ZrTi3Si2Ge2 (Pmm2); DFT (LDA); volume 15.5 Å³/atom
SnReTe4 (#156); rev-vdW-DF2; volume 28.3 Å³/atom
AgCuCl2 (#160), at 6 GPa; AM05; volume 19.0 Å³/atom
RuPdGe2 (Pmn21); DFT (r2SCAN); volume 15.3 Å³/atom
WMoIrCoCu4 (Amm2); PET-OMat-S (machine-learned potential); volume 13.2 Å³/atom
InGaN2 (#156), +1% uniaxial strain along [0001]; PET-OMAD-S (machine-learned potential); volume 13.5 Å³/atom
Ga3PAs2 (#156); PET-OMAD-S (machine-learned potential); volume 21.8 Å³/atom
ScGaN2 (#156), at 5 GPa; DFT (PBEsol); volume 12.4 Å³/atom
MgCd2Te3 (P3m1), -2.4% uniaxial strain along [11-20]; MACE-MPA-0 (machine-learned potential); volume 35.7 Å³/atom
Mg4Se3S (#215); rev-vdW-DF2; volume 26.3 Å³/atom
ZrSnS3Se (#156); PBE+D3(BJ); volume 22.9 Å³/atom
Dy2FeIr2Cu4 (R-3m); DFT (PBE); volume 16.3 Å³/atom